Simulation summary

WCr2P3 (P-6m2), (11-20) surface, 4.7 Å film | r²SCAN (remark: doubtful) | electronic density of states near the Fermi level (within about 0.2 eV) 0.517 states/eV per atom
Ge3SnSi2N8 (Pm) | GGA-PBE | harmonic mean of the directional hole effective masses 1.597 m₀ | alloy formation enthalpy from the Pm parent compounds Ge3Si3N8 and Ge3Sn3N8 30.18 meV/atom
Pb6SeTe5 (P-3m1), Sb on the Pb site (Sb_Pb) (site 3 of 3), site fraction 1/18 | PET-OMat-S (machine-learned potential) | substitution energy E_sub 1.02 eV
RbLaF4 (R-3m), (11-20) facet, 8.3 Å thick layer | DFT-LDA | mean NN distance 2.355 angstrom | slab thickness between the outermost nuclei 6.479 angstrom | minimum nearest-neighbour distance 2.226 angstrom